DFT results

Ga1 In5 Sb6 (C2/m, monoclinic) | PBEsol+D3 (remark: doubtful) | DOS near E$_{F}$ (about ±0.4 eV) 0.546 states/eV per atom
Ir1 Mo1 O5 (Pmma, orthorhombic), under +2.4% shear between [001] and [010] | DFT (r2SCAN) | DOS near E$_{F}$ (about ±0.4 eV) 0.345 states/eV per atom | E$_{strain}$ 1.314 meV atom⁻¹ | shear stress σ$_{s}$ 1.572 GPa
B1 Ga5 N4 P2 (P3m1, trigonal), in the Ga$_{5}$BN$_{4}$As$_{2}$ lattice | DFT (PBEsol) | DOS near E$_{F}$ (about ±0.4 eV) 0.058 states/eV per atom
Pt3 S2 Se8 Ti2 (P$\bar{3}$m1, trigonal), in the Zr$_{2}$Pt$_{3}$S$_{2}$Se$_{8}$ lattice | PBE+D3(BJ) (remark: doubtful) | DOS near E$_{F}$ (about ±0.4 eV) 0.342 states/eV per atom
Co3 Fe13 (P4/mmm, tetragonal), (001)-plane biaxial strain: -1.5% | DFT (PBE) | DOS near E$_{F}$ (about ±0.4 eV) 0.666 states/eV per atom | spin polarisation near the Fermi level -1.99 % | highest spin magnetic moment among all atomic sites 2.593 μB | E$_{strain}$ 3.598 meV atom⁻¹ | mean in-plane stress (negative in compression) -3.548 GPa
O4 Ru1 V1 (P$\bar{4}$2$_{1}$m, tetragonal) | DFT (PBE) | DOS near E$_{F}$ (about ±0.4 eV) 0.461 states/eV per atom
C7 Hf6 Ta1 (R$\bar{3}$m, rhombohedral) | DFT (PBEsol) | DOS near E$_{F}$ (about ±0.4 eV) 0.191 states/eV per atom
Hf1 S8 Ti2 V1 (Pmmm, orthorhombic), (100)-plane biaxial strain: +1% | DFT (PBE) (remark: doubtful: the average over energy may be far from the value at the Fermi level itself, and can even change the other way) | DOS near E$_{F}$ (about ±0.4 eV) 0.374 states/eV per atom | spin polarisation near the Fermi level 53.15 %
Al2 C2 Nb1 Ti3 (P3m1, trigonal) | DFT (PBEsol) | DOS near E$_{F}$ (about ±0.4 eV) 0.362 states/eV per atom
VGe2Sb (P3m1), at 4 GPa | r2SCAN+rVV10 | DOS near E$_{F}$ (about ±0.4 eV) 0.590 states/eV per atom
ordered W$_{0.5}$Mo$_{0.5}$Se$_{0.75}$Te$_{1.25}$ (Pm, monoclinic), (001)-plane biaxial strain: -0.75% | r2SCAN+rVV10 | DOS near E$_{F}$ (about ±0.4 eV) 0.244 states/eV per atom
Ba1 O18 W6 (P6mm, hexagonal), +3% (0001) biaxial strain, out-of-plane dimension fixed | DFT (r2SCAN) | DOS near E$_{F}$ (about ±0.4 eV) 0.178 states/eV per atom
B7 In1 P8 (Pmm2, orthorhombic) | PBE+D3(BJ) | DOS near E$_{F}$ (about ±0.4 eV) 0.087 states/eV per atom
RuCoNi2Si8 (P4mm) | DFT (LDA) | DOS near E$_{F}$ (about ±0.4 eV) 0.288 states/eV per atom
C12 Li1 Mg1 (P6/mmm, hexagonal) | DFT (r2SCAN) | DOS near E$_{F}$ (about ±0.4 eV) 0.145 states/eV per atom | G$_{VRH}$ 124.4 GPa | Young's modulus (Voigt–Reuss–Hill average) 300.2 GPa | single-crystal elastic constant C11 933.5 GPa | single-crystal elastic constant C12 145.5 GPa | single-crystal elastic constant C13 5.72 GPa
CuInI4 (R-3m) | PBE+D3(BJ) | DOS near E$_{F}$ (about ±0.4 eV) 0.772 states/eV per atom
tungsten trisulfide (P6/mmm, hexagonal), pressure: 4 GPa | DFT (r2SCAN) | DOS near E$_{F}$ (about ±0.4 eV) 0.482 states/eV per atom
Bi1 Ge2 In3 Te8 (Pm, monoclinic) | DFT (r2SCAN) | DOS near E$_{F}$ (about ±0.4 eV) 0.479 states/eV per atom
B2 PdMn (Pm-3m), -1.5% biaxial strain in the (110) plane | DFT (LDA) | DOS near E$_{F}$ (about ±0.4 eV) 0.621 states/eV per atom | highest spin magnetic moment among all atomic sites 3.710 μB | E$_{strain}$ 5.478 meV atom⁻¹ | mean in-plane stress (negative in compression) -4.614 GPa; vs expt.: unstrained PdMn (CuAuI type, P4/mmm): ordered moment 4.4 μB (for Mn, 298 K, neutron diffraction)
LiMg2Cd3O8 (R3m) | PBE+U | DOS near E$_{F}$ (about ±0.4 eV) 0.817 states/eV per atom
ordered Sn$_{0.25}$Si$_{0.75}$ (P2$_{1}$/m, monoclinic) | DFT (LDA) | DOS near E$_{F}$ (about ±0.4 eV) 0.124 states/eV per atom
cubic rhenium trioxide, starting from the Pm-3m structure | DFT (LDA) (remark: doubtful) | DOS near E$_{F}$ (about ±0.4 eV) 0.215 states/eV per atom
Cu3O2Se (P-6m2), at 7.5 GPa | DFT (PBEsol) | DOS near E$_{F}$ (about ±0.4 eV) 0.499 states/eV per atom
B2 Ru5 Ta3 (P4/mbm, tetragonal), uniaxial strain ε = -2.4% along [110] | DFT (r2SCAN) | DOS near E$_{F}$ (about ±0.4 eV) 0.226 states/eV per atom